Calculated properties

Crystal  Symmetry  Case  Functional  Volume per atom [A^3/atom]
Bi2FePdTi2  I-42d  at 2.5 gigapascals  r2SCAN  19